First-principles data

Compound  Symmetry  Case  Method  Remark  Energy of substitution [eV]
ordered Mg₀.₂₅Cd₀.₂₅Zn₀.₅Se  I4̄2m  P_Se defect, 1/16 substitution  PBEsol  -  2.13
CsMgI3  P63/mmc  Br substituting for I, 1 in 18  PET-OMat-S (machine-learned potential)  -  -0.63
LaTaO4  Cmc21  Sc substituting for Ta, 1 in 4  HSE06  -  4.22
Y₄S₃O₄  Amm2  F_O defect (site 2 of 3), 1/12 substitution  r2SCAN  doubtful  0.34
sodium chloride  Immm  Te_Cl defect, doped at 1 in 16, biaxially strained by +0.75% in the (110) plane  PBEsol  -  4.08
ilmenite-type calcium stannate  -  Ru_Sn defect, 1/8 substitution  mBEEF  doubtful: it includes the strain energy of another functional's geometry  2.54
ordered W₀.₅Mo₀.₅STe  R3m  Bi_S defect (next to 3 Mo), 1/8 substitution  r²SCAN+rVV10  -  2.31
Pd₈Zn₂Se (palladium zinc selenide)  P4/mmm  Br_Se defect, 1/4 substitution  MS-PBEl  doubtful: it includes the strain energy of another functional's geometry  2.04
potassium niobate  Amm2  Cs_K defect, 1/6 substitution  r2SCAN  -  1.38
Sr2TiPtO6  I4/m  Bi substituting for Pt, 1 in 4  PBEsol  -  0.00
VCrB₂ (vanadium chromium boride)  Amm2  W_V defect, 1/7 substitution  r²SCAN+SOC  -  1.22
LaIr₃Pt₂ intermetallic  P6/mmm  Ba_La defect, 1/6 substitution  HSE06  doubtful  2.58
Zr₂Co intermetallic  I4/mcm  Hf_Zr defect, 1/16 substitution  PET-OMAD-S (machine-learned potential)  -  -0.04
CuBiHfS₄ (copper bismuth hafnium sulfide)  Imma  Ti_Hf defect, 1/4 substitution  AM05  doubtful: it includes the strain energy of another functional's geometry  0.90
merenskyite (palladium ditelluride)  -  B_Te defect, 1/18 substitution  LDA  doubtful: it includes the strain energy of another functional's geometry  3.06
ScAgGa  P63/mmc  Hf substituting for Sc, 1 in 12  r²SCAN+SOC  doubtful: it includes the strain energy of another functional's geometry  0.67
Cs2PtP2  C2/c  As substituting for P, 1 in 12  AM05  doubtful: it includes the strain energy of another functional's geometry  0.15
TaW₃S₇Te  P1  Br_S defect (site 3 of 7), 1/14 substitution  mBEEF  doubtful: it includes the strain energy of another functional's geometry  0.33
triclinic CaSi₂O₅  -  Sb_Si defect (site 5 of 5), 1/8 substitution  HSE06  -  7.31
Ru6GeSi5  Pmmm  Ag substituting for Ru (14-fold site), 1 in 12  MS-B86bl  doubtful: it includes the strain energy of another functional's geometry  3.56
Ti3C2Si  P63/mmc  Pb substituting for Si, 1 in 8  PET-OMat-S (machine-learned potential)  -  1.31
Zr₃IrRhAuZn₃  P3  Cd_Zn defect, 1/9 substitution  r²SCAN+SOC  doubtful: it includes the strain energy of another functional's geometry  0.54
Zn5S2Te3  I-4m2  Ga substituting for Zn (next to 4 S), 1 in 15  PBEsol  -  1.26
YIrZn intermetallic  P31m  Sc_Y defect, 1/9 substitution  r2SCAN  -  0.10